c-silicon, defect pair of a substitutional Te impurity and a substitutional Bi impurity (Te$_{\mathrm{Si}}$–Bi$_{\mathrm{Si}}$), ground-state structure at each charge state q; r2SCAN meta-GGA; algebraically smallest eigenvalue of P$_{ij}$, the elastic dipole tensor, in the 0 charge state (positive if the crystal expands) 14.2 eV; intermediate eigenvalue of the elastic dipole tensor in charge state 0 (positive for lattice expansion) 14.2 eV; highest principal component of the elastic dipole tensor, P$_{max}$ (charge state 0, positive for expansion of the host) 18.1 eV
zincblende gallium(III) arsenide, defect pair of an interstitial H atom and a substitutional Be impurity at the Ga site (H$_{\mathrm{i}}$–Be$_{\mathrm{Ga}}$), ground-state structure at each charge state q; r2SCAN meta-GGA; algebraically smallest eigenvalue of P$_{ij}$, the elastic dipole tensor, in the 0 charge state (positive if the crystal expands) -1.7 eV; intermediate eigenvalue of the elastic dipole tensor in charge state 0 (positive for lattice expansion) -1.7 eV; highest principal component of the elastic dipole tensor, P$_{max}$ (charge state 0, positive for expansion of the host) 1.9 eV
m-hafnium dioxide, defect pair of a substitutional Si impurity at the Hf site and a substitutional Sc impurity at the Hf site (Si$_{\mathrm{Hf}}$–Sc$_{\mathrm{Hf}}$), ground-state structure at each charge state q; DD-r2SCAN (remark: the supercell may bias an open shell's anisotropy; not checked against measurements); minimum principal component of the elastic dipole tensor, charge state -2, Fermi level at the valence band maximum (positive for expansion) -1.1 eV; elastic dipole P$_{mid}$ (intermediate eigenvalue, positive for outward expansion of the crystal), charge -2, E$_{F}$ = VBM 6.4 eV; largest principal value of the elastic dipole tensor in charge state -2 with the Fermi level at the VBM (positive for lattice expansion) 13.9 eV
alpha-Al2O3 (R-3c), Ca on Al's site next to a vacancy of Al, in its lowest form at each charge; HSE06 hybrid DFT (remark: not checked against measurements); minimum principal component of the elastic dipole tensor, charge state -2, Fermi level at the valence band maximum (positive for expansion) 19.3 eV; elastic dipole P$_{mid}$ (intermediate eigenvalue, positive for outward expansion of the crystal), charge -2, E$_{F}$ = VBM 24.8 eV; largest principal value of the elastic dipole tensor in charge state -2 with the Fermi level at the VBM (positive for lattice expansion) 37.3 eV
rutile SnO2 (P42/mnm), N on O's site next to Nb on Sn's site, in its lowest form at each charge; HSE06 hybrid DFT (remark: the pair may not be bound; the supercell may bias an open shell's anisotropy; not checked against measurements); minimum principal component of the elastic dipole tensor, charge state +1, Fermi level at the valence band maximum (positive for expansion) -1.3 eV; elastic dipole P$_{mid}$ (intermediate eigenvalue, positive for outward expansion of the crystal), charge +1, E$_{F}$ = VBM 1.4 eV; largest principal value of the elastic dipole tensor in charge state +1 with the Fermi level at the VBM (positive for lattice expansion) 2.2 eV
4H-silicon carbide, defect pair of a substitutional vanadium impurity at the Si site and a substitutional S impurity at the C site, ground-state structure at each charge state q; r2SCAN meta-GGA (remark: not checked against measurements); algebraically smallest eigenvalue of P$_{ij}$, the elastic dipole tensor, in the 0 charge state (positive if the crystal expands) 8.6 eV; intermediate eigenvalue of the elastic dipole tensor in charge state 0 (positive for lattice expansion) 25.4 eV; highest principal component of the elastic dipole tensor, P$_{max}$ (charge state 0, positive for expansion of the host) 26.3 eV
wurtzite AlN (P63mc), Si on Al's site next to Zr on Al's site, in its lowest form at each charge; r2SCAN meta-GGA (remark: not checked against measurements); minimum principal component of the elastic dipole tensor, charge state +1, Fermi level at the valence band maximum (positive for expansion) 4.8 eV; elastic dipole P$_{mid}$ (intermediate eigenvalue, positive for outward expansion of the crystal), charge +1, E$_{F}$ = VBM 9.3 eV; largest principal value of the elastic dipole tensor in charge state +1 with the Fermi level at the VBM (positive for lattice expansion) 10.7 eV
ordered Hf$_{0.5}$Zr$_{0.5}$O$_{2}$ (Pc, no. 7), defect pair of a substitutional Y impurity at the Zr site and a substitutional C impurity at the O site (Y$_{\mathrm{Zr}}$–C$_{\mathrm{O}}$), atomically ordered alloy, global-minimum geometry for each charge state q; DD-r2SCAN (remark: the supercell may bias an open shell's anisotropy; not checked against measurements); minimum principal component of the elastic dipole tensor, charge state +2, Fermi level at the valence band maximum (positive for expansion) 10.5 eV; elastic dipole P$_{mid}$ (intermediate eigenvalue, positive for outward expansion of the crystal), charge +2, E$_{F}$ = VBM 16.7 eV; largest principal value of the elastic dipole tensor in charge state +2 with the Fermi level at the VBM (positive for lattice expansion) 23.7 eV
cubic dicopper oxide (Cu$_{2}$O) (Pn$\bar{3}$m, no. 224), defect pair of a Cu vacancy and a substitutional Na impurity at the Cu site (V$_{\mathrm{Cu}}$–Na$_{\mathrm{Cu}}$), ground-state structure at each charge state q; HSE06 hybrid DFT (remark: not checked against measurements); minimum principal component of the elastic dipole tensor, charge state -1, Fermi level at the valence band maximum (positive for expansion) -6.7 eV; elastic dipole P$_{mid}$ (intermediate eigenvalue, positive for outward expansion of the crystal), charge -1, E$_{F}$ = VBM -2.7 eV; largest principal value of the elastic dipole tensor in charge state -1 with the Fermi level at the VBM (positive for lattice expansion) -2.3 eV
c-boron nitride, defect pair of a B vacancy and a substitutional Ti impurity at the B site (V$_{\mathrm{B}}$–Ti$_{\mathrm{B}}$), lowest-energy structure on the migration pathway; HSE06 hybrid DFT (remark: not checked against measurements); minimum principal component of the elastic dipole tensor, charge state -2, Fermi level at the valence band maximum (positive for expansion) 11.4 eV; elastic dipole P$_{mid}$ (intermediate eigenvalue, positive for outward expansion of the crystal), charge -2, E$_{F}$ = VBM 33.7 eV; largest principal value of the elastic dipole tensor in charge state -2 with the Fermi level at the VBM (positive for lattice expansion) 43.6 eV
β-gallia (C2/m, no. 12), defect pair of an interstitial H atom and a substitutional Fe impurity at the Ga site (H$_{\mathrm{i}}$–Fe$_{\mathrm{Ga}}$), ground-state structure at each charge state q; r2SCAN meta-GGA (remark: the supercell may bias an open shell's anisotropy; not checked against measurements); minimum principal component of the elastic dipole tensor, charge state +1, Fermi level at the valence band maximum (positive for expansion) 4.3 eV; elastic dipole P$_{mid}$ (intermediate eigenvalue, positive for outward expansion of the crystal), charge +1, E$_{F}$ = VBM 4.8 eV; largest principal value of the elastic dipole tensor in charge state +1 with the Fermi level at the VBM (positive for lattice expansion) 6.0 eV
low quartz (silicon dioxide), defect pair of an interstitial Li atom and a substitutional Zr impurity at the Si site (Li$_{\mathrm{i}}$–Zr$_{\mathrm{Si}}$), ground-state structure at each charge state q; r2SCAN meta-GGA (remark: the supercell may bias an open shell's anisotropy; not checked against measurements); algebraically smallest eigenvalue of P$_{ij}$, the elastic dipole tensor, in the 0 charge state (positive if the crystal expands) 3.0 eV; intermediate eigenvalue of the elastic dipole tensor in charge state 0 (positive for lattice expansion) 6.9 eV; highest principal component of the elastic dipole tensor, P$_{max}$ (charge state 0, positive for expansion of the host) 19.0 eV
zircon (ZrSiO$_{4}$), interstitial Li atom (Li$_{\mathrm{i}}$), lowest-energy structure on the migration pathway; HSE06 hybrid DFT (remark: not checked against measurements); minimum principal component of the elastic dipole tensor, charge state +1, Fermi level at the valence band maximum (positive for expansion) 1.9 eV; elastic dipole P$_{mid}$ (intermediate eigenvalue, positive for outward expansion of the crystal), charge +1, E$_{F}$ = VBM 5.7 eV; largest principal value of the elastic dipole tensor in charge state +1 with the Fermi level at the VBM (positive for lattice expansion) 7.1 eV
baddeleyite (zirconium oxide), defect pair of a substitutional Ti impurity at the Zr site and a substitutional C impurity at the O site (Ti$_{\mathrm{Zr}}$–C$_{\mathrm{O}}$), ground-state structure at each charge state q; HSE06 hybrid DFT (remark: not checked against measurements); minimum principal component of the elastic dipole tensor, charge state +2, Fermi level at the valence band maximum (positive for expansion) -7.1 eV; elastic dipole P$_{mid}$ (intermediate eigenvalue, positive for outward expansion of the crystal), charge +2, E$_{F}$ = VBM -5.6 eV; largest principal value of the elastic dipole tensor in charge state +2 with the Fermi level at the VBM (positive for lattice expansion) 2.4 eV
diamond (carbon), defect pair of an interstitial H atom and a substitutional Sn impurity (H$_{\mathrm{i}}$–Sn$_{\mathrm{C}}$), ground-state structure at each charge state q; r2SCAN meta-GGA (remark: the pair may not be bound); minimum principal component of the elastic dipole tensor, charge state -1, Fermi level at the valence band maximum (positive for expansion) 43.5 eV; elastic dipole P$_{mid}$ (intermediate eigenvalue, positive for outward expansion of the crystal), charge -1, E$_{F}$ = VBM 55.2 eV; largest principal value of the elastic dipole tensor in charge state -1 with the Fermi level at the VBM (positive for lattice expansion) 89.5 eV
wurtzite GaN (P63mc), Mg on Ga's site next to interstitial Li, in its lowest form at each charge; DD-r2SCAN (remark: not checked against measurements); algebraically smallest eigenvalue of P$_{ij}$, the elastic dipole tensor, in the 0 charge state (positive if the crystal expands) 6.8 eV; intermediate eigenvalue of the elastic dipole tensor in charge state 0 (positive for lattice expansion) 8.9 eV; highest principal component of the elastic dipole tensor, P$_{max}$ (charge state 0, positive for expansion of the host) 10.2 eV
orthorhombic disilicon dinitride oxide (Si$_{2}$N$_{2}$O) (Cmc2$_{1}$, no. 36), defect pair of a substitutional P impurity at the Si site and a substitutional F impurity at the O site (P$_{\mathrm{Si}}$–F$_{\mathrm{O}}$), ground-state structure at each charge state q; r2SCAN meta-GGA (remark: the supercell may bias an open shell's anisotropy; not checked against measurements); minimum principal component of the elastic dipole tensor, charge state +1, Fermi level at the valence band maximum (positive for expansion) -0.6 eV; elastic dipole P$_{mid}$ (intermediate eigenvalue, positive for outward expansion of the crystal), charge +1, E$_{F}$ = VBM 1.8 eV; largest principal value of the elastic dipole tensor in charge state +1 with the Fermi level at the VBM (positive for lattice expansion) 5.7 eV
beta-silicon nitride, defect pair of a substitutional Ti impurity at the Si site and Si on the N site (Ti$_{\mathrm{Si}}$–Si$_{\mathrm{N}}$), ground-state structure at each charge state q; HSE06 hybrid DFT (remark: the supercell may bias an open shell's anisotropy; not checked against measurements); algebraically smallest eigenvalue of P$_{ij}$, the elastic dipole tensor, in the 0 charge state (positive if the crystal expands) -7.6 eV; intermediate eigenvalue of the elastic dipole tensor in charge state 0 (positive for lattice expansion) 12.6 eV; highest principal component of the elastic dipole tensor, P$_{max}$ (charge state 0, positive for expansion of the host) 16.5 eV
bixbyite indium sesquioxide (Ia$\bar{3}$, no. 206), interstitial Ni atom (Ni$_{\mathrm{i}}$), lowest-energy structure on the migration pathway; r2SCAN meta-GGA (remark: the supercell may bias an open shell's anisotropy; not checked against measurements); minimum principal component of the elastic dipole tensor, charge state +2, Fermi level at the valence band maximum (positive for expansion) 6.0 eV; elastic dipole P$_{mid}$ (intermediate eigenvalue, positive for outward expansion of the crystal), charge +2, E$_{F}$ = VBM 6.0 eV; largest principal value of the elastic dipole tensor in charge state +2 with the Fermi level at the VBM (positive for lattice expansion) 9.6 eV
wurtzite zinc(II) oxide (P6$_{3}$mc, no. 186), defect pair of a substitutional Li impurity at the Zn site and a substitutional Li impurity at the Zn site (Li$_{\mathrm{Zn}}$–Li$_{\mathrm{Zn}}$), ground-state structure at each charge state q; DD-r2SCAN (remark: not checked against measurements); algebraically smallest eigenvalue of P$_{ij}$, the elastic dipole tensor, in the 0 charge state (positive if the crystal expands) -1.4 eV; intermediate eigenvalue of the elastic dipole tensor in charge state 0 (positive for lattice expansion) 1.9 eV; highest principal component of the elastic dipole tensor, P$_{max}$ (charge state 0, positive for expansion of the host) 5.5 eV
zinc-blende ZnS (F-43m), interstitial Pt, in the lowest form on its migration path; HSE06 hybrid DFT (remark: not checked against measurements); algebraically smallest eigenvalue of P$_{ij}$, the elastic dipole tensor, in the 0 charge state (positive if the crystal expands) 8.9 eV; intermediate eigenvalue of the elastic dipole tensor in charge state 0 (positive for lattice expansion) 9.1 eV; highest principal component of the elastic dipole tensor, P$_{max}$ (charge state 0, positive for expansion of the host) 14.4 eV
rocksalt magnesia, defect pair of a substitutional Na impurity at the Mg site and a substitutional Li impurity at the Mg site (Na$_{\mathrm{Mg}}$–Li$_{\mathrm{Mg}}$), ground-state structure at each charge state q; HSE06 hybrid DFT (remark: the supercell may bias an open shell's anisotropy; not checked against measurements); minimum principal component of the elastic dipole tensor, charge state -1, Fermi level at the valence band maximum (positive for expansion) 4.0 eV; elastic dipole P$_{mid}$ (intermediate eigenvalue, positive for outward expansion of the crystal), charge -1, E$_{F}$ = VBM 6.7 eV; largest principal value of the elastic dipole tensor in charge state -1 with the Fermi level at the VBM (positive for lattice expansion) 8.9 eV
rhombohedral perovskite lanthanum aluminum oxide, interstitial Be atom (Be$_{\mathrm{i}}$), lowest-energy structure on the migration pathway; DFT (PBEsol) (remark: rough, as the host's stress is far from linear; a rival form or path lies close; not checked against measurements); minimum principal component of the elastic dipole tensor, charge state +2, Fermi level at the valence band maximum (positive for expansion) 2.0 eV; elastic dipole P$_{mid}$ (intermediate eigenvalue, positive for outward expansion of the crystal), charge +2, E$_{F}$ = VBM 8.3 eV; largest principal value of the elastic dipole tensor in charge state +2 with the Fermi level at the VBM (positive for lattice expansion) 31.8 eV
zincblende indium(III) phosphide (F$\bar{4}$3m, no. 216), defect pair of a substitutional Sn impurity at the In site and a substitutional Be impurity at the In site (Sn$_{\mathrm{In}}$–Be$_{\mathrm{In}}$), ground-state structure at each charge state q; DD-r2SCAN; algebraically smallest eigenvalue of P$_{ij}$, the elastic dipole tensor, in the 0 charge state (positive if the crystal expands) -10.9 eV; intermediate eigenvalue of the elastic dipole tensor in charge state 0 (positive for lattice expansion) -10.8 eV; highest principal component of the elastic dipole tensor, P$_{max}$ (charge state 0, positive for expansion of the host) -10.5 eV
ZnTe (F-43m), vacancy of Te next to a vacancy of Te, in its lowest form at each charge; DD-r2SCAN (remark: not checked against measurements); algebraically smallest eigenvalue of P$_{ij}$, the elastic dipole tensor, in the 0 charge state (positive if the crystal expands) -11.5 eV; intermediate eigenvalue of the elastic dipole tensor in charge state 0 (positive for lattice expansion) -7.6 eV; highest principal component of the elastic dipole tensor, P$_{max}$ (charge state 0, positive for expansion of the host) -3.6 eV
hafnon (hafnium orthosilicate), interstitial Au atom (Au$_{\mathrm{i}}$), lowest-energy structure on the migration pathway; DFT (PBEsol) (remark: a rival form or path lies close; not checked against measurements); minimum principal component of the elastic dipole tensor, charge state -1, Fermi level at the valence band maximum (positive for expansion) 14.4 eV; elastic dipole P$_{mid}$ (intermediate eigenvalue, positive for outward expansion of the crystal), charge -1, E$_{F}$ = VBM 20.5 eV; largest principal value of the elastic dipole tensor in charge state -1 with the Fermi level at the VBM (positive for lattice expansion) 23.7 eV